First-principles data

According to DFT-PBEsol, CsKSn2Cl6 (P4/mmm) has a hole eff. mass (directional harmonic avg.) of 0.061 m_0.